## Hf2Zr3S7Se3 (Cm), 2D sheet, 2-layer-thick film
r²SCAN+D3(BJ) results
remark: doubtful
average electron effective mass: 0.50 mₑ

## Mg2HgZn2Te5 (magnesium mercury zinc telluride) (Imm2)
DFT-PBEsol results
average electron effective mass: 0.09 mₑ